| compound | space group | case | method | total spin moment ms of the cell [μB] | largest atomic spin magnetic moment [μB] |
|---|---|---|---|---|---|
| monoclinic Al₂Ga₃InN₆ | Cm | neutral vacancy on the Al sublattice (site 2 of 2), 36-atom cell | PBEsol | 2.993 | 0.449 |